Q: What does HSE06 ΔSCF give for a Si atom (bonded to 1 H at 1.43 Å and 3 O at 1.61 to 1.63 Å; bonded to the added H; 1.5 Å into the amorphous SiO2 from the interface) at interstitial H (charge -1; 2.4 Å into the amorphous SiO2 from the interface) in a stack of nitrided SiO2 on 4H-SiC(11-20) (remark: atoms' shifts narrowly missed their lab check; one small model of the interface; the frozen core made Si's shifts 12% too large in test molecules)?
A: The Si 2p chemical shift relative to the same atom in the absence of the defect is -0.62 eV.